Computed values

Calculations on an Ag$_{Au}$ center (site 3 of 4) in Au$_{4}$Ga$_{3}$Sb$_{3}$ [P3m1, No. 156] (1 out of 12) with DFT-HSE06 yield a density of states within about 0.4 eV of the Fermi level of 0.308 states/eV per atom.

Calculations on Hg substituting for Au (site 1 of 2) in Mg4Pd5Au4 [C2/m] (25% Hg) with DFT-PBEsol yield a density of states within about 0.4 eV of the Fermi level of 0.336 states/eV per atom.

Calculations on ZrTi$_{2}$NbN$_{4}$ [P4mm, No. 99] with HSE12s yield a density of states within about 0.4 eV of the Fermi level of 0.334 states/eV per atom.

With r²SCAN+rVV10, we obtain for a Nb$_{V}$ center (site 1 of 3) in V$_{5}$Al [C2/m, No. 12] (1 out of 20) a density of states within about 0.4 eV of the Fermi level of 0.994 states/eV per atom.

With WC, we obtain for a Si$_{Ti}$ center in HfTi$_{2}$N [Cmmm, No. 65] (1 out of 18) a density of states within about 0.4 eV of the Fermi level of 0.590 states/eV per atom.

Calculations on In$_{3}$Te$_{4}$ [C2/m, No. 12] with rev-vdW-DF2 yield a density of states within about 0.4 eV of the Fermi level of 0.283 states/eV per atom.

With DFT-PBEsol, we obtain for a Sc$_{Al}$ center in NiAl$_{2}$O$_{4}$ [I4$_{1}$/amd, No. 141] (1 out of 8) a density of states within about 0.4 eV of the Fermi level of 0.390 states/eV per atom, a spin polarisation near the Fermi level of -99.86 %, a net spin moment of the cell of 8 μB and a largest spin moment on one atom of 1.544 μB.

With DFT-r2SCAN, we obtain for a Sc$_{Ru}$ center in CsCl-type TiRu (doped with 6.25% scandium) a density of states within about 0.4 eV of the Fermi level of 0.411 states/eV per atom.

Calculations on a Pd$_{Ta}$ center in D022 TaAl$_{3}$ (1 out of 9) with DFT-r2SCAN yield a density of states within about 0.4 eV of the Fermi level of 0.195 states/eV per atom.

With DFT-PBEsol, we obtain for V$_{2}$O$_{3}$ [R-3, No. 148] (remark: doubtful: the cells may be in different spin or electronic states, so their differences needn't come from the stated change) a density of states within about 0.4 eV of the Fermi level of 0.686 states/eV per atom and a spin polarisation near the Fermi level of 19.29 %.

With DFT-r2SCAN, we obtain for Ti$_{3}$V$_{2}$C$_{5}$ [C2/m, No. 12] a density of states within about 0.4 eV of the Fermi level of 0.338 states/eV per atom.

Calculations on a Ni$_{Cu}$ center (site 2 of 4) in ordered Sr$_{0.25}$Ca$_{0.75}$Cu [P3m1, No. 156] (1 out of 16) with DFT-PBEsol yield a density of states within about 0.4 eV of the Fermi level of 0.620 states/eV per atom.

Calculations on ScAg$_{3}$Zn$_{8}$ [P3m1, No. 156] with DFT-PBEsol yield a density of states within about 0.4 eV of the Fermi level of 0.355 states/eV per atom.

With DFT-r2SCAN, we obtain for Li substituting for Zn (next to 1 Pd and 2 Zn) in Ba3Pd2Zn4 [C2/m] (1 in 12) a density of states within about 0.4 eV of the Fermi level of 0.604 states/eV per atom.

Calculations on ordered TiNbSi$_{1.25}$Ge$_{0.75}$ [Pm, No. 6] with DFT-PBEsol yield a density of states within about 0.4 eV of the Fermi level of 0.550 states/eV per atom.

Calculations on a neutral Sc-on-Co antisite in Sc3CoZn2 [P4/mmm] (24-atom cell) with DFT-PBEsol yield a density of states within about 0.4 eV of the Fermi level of 0.903 states/eV per atom and a largest spin moment on one atom of 0.000 μB.

Calculations on MgPd$_{7}$As$_{2}$Te$_{2}$ [I4/mmm, No. 139] with DFT-r2SCAN yield a density of states within about 0.4 eV of the Fermi level of 0.394 states/eV per atom.

With DFT-r2SCAN, we obtain for ordered TiPdAuIn$_{0.5}$Al$_{0.5}$ [P-4m2, No. 115] a density of states within about 0.4 eV of the Fermi level of 0.549 states/eV per atom.

Calculations on Nb$_{4}$NiPt [P2/m, No. 10] with DFT-r2SCAN yield a density of states within about 0.4 eV of the Fermi level of 0.778 states/eV per atom and an energy of mixing from Nb2Pt and Nb2Ni in the Fmmm structure of -10.19 meV/atom.

Calculations on a N$_{C}$ center (site 6 of 6) in ordered Ge$_{1.5}$Si$_{2.5}$C$_{3}$ [P1, No. 1] (1 out of 12) with mBEEF yield a density of states within about 0.4 eV of the Fermi level of 0.087 states/eV per atom.

Calculations on RuGa$_{2}$Al$_{6}$ [P31m, No. 157] with DFT-PBEsol yield a density of states within about 0.4 eV of the Fermi level of 0.291 states/eV per atom.

With rSCAN, we obtain for a La$_{Ba}$ center in Ba$_{2}$MgGa$_{7}$ [P-4m2, No. 115] (doped with 25% lanthanum) (remark: doubtful) a density of states within about 0.4 eV of the Fermi level of 0.289 states/eV per atom.

With DFT-PBEsol, we obtain for Zr$_{2}$FeAl$_{3}$ [R-3m, No. 166] a density of states within about 0.4 eV of the Fermi level of 0.948 states/eV per atom, a spin polarisation near the Fermi level of -8.03 % and a largest spin moment on one atom of 1.756 μB.

Calculations on a Pt$_{Cu}$ center (next to 3 Ca and 6 Mg) in CaMgCu [P31m, No. 157] (1 out of 18) with DFT-r2SCAN yield a density of states within about 0.4 eV of the Fermi level of 0.561 states/eV per atom.